Computed values

Within HISS, the Ba2Mg6Sn3(10-10) surface [No. 189] (d_slab = 15.1 Å) is found to have a near-Fermi-level density of states (DOS, window half-width ≈ 0.2 eV) of 0.280 states/eV per atom.
Within GGA-PBEsol, Au substituting for Cu in BaCu2O2 [I41/amd] (1 in 12) is found to have a computed maximum gap around the Fermi energy of 1.244 eV and a computed HOMO-LUMO gap of 1.244 eV.
Within GGA-PBEsol, P_Ge in ordered Sn0.5Ge0.125Si0.375 [No. 38] (1/4 substitution) is found to have a substitution energy E_sub of 0.2 eV.
Hf4AlC2Te [No. 187] was studied in r2SCAN+SOC, where its near-Fermi-level density of states (DOS, window half-width ≈ 0.2 eV) equals 0.186 states/eV per atom.
Within HSE06, S_Cl in a sheet of Li2HfCl6 (1/24 substitution) is found to have a computed maximum gap around the Fermi energy of 2.550 eV, a computed HOMO-LUMO gap of 1.844 eV, a total spin moment ms of the cell of 1 μB and a highest spin moment of any atom of 0.665 μB.
the In2BiTe(001) surface [No. 63] (d_slab = 12.4 Å) was studied in PET-OMat-S (machine-learned potential), where its surface energy γ equals 0.1 J/m2.
Au_Bi^{0} (next to 6 Au and 1 Ge) in Au4GeBi2 [No. 11] (simulation box of 28 atoms) was studied in r²SCAN, where its near-Fermi-level density of states (DOS, window half-width ≈ 0.4 eV) equals 0.381 states/eV per atom.
Within rMS-RPBEl, Se_O in a sheet of Ge2O3 (1/18 substitution) (remark: doubtful) is found to have an E_vac − E_VBM of 5.7 eV.
Pt2AgTe3 [No. 164] was studied in GGA-PBEsol, where its mean atomic volume equals 23 Å³/atom.
Au_Si in Hf3Si2 [No. 127] (1/12 substitution) was studied in GGA-PBEsol, where its near-Fermi-level density of states (DOS, window half-width ≈ 0.4 eV) equals 0.693 states/eV per atom.
the MgTlO6I(11-20) surface [No. 149] (d_slab = 7.8 Å) was studied in optPBE-vdW, where its EA equals 6.9 eV.
Within r²SCAN, RuCoAl2 [No. 99] is found to have a unit cell dimension a of 2.913 Å and a length of lattice vector c of 17.45 Å.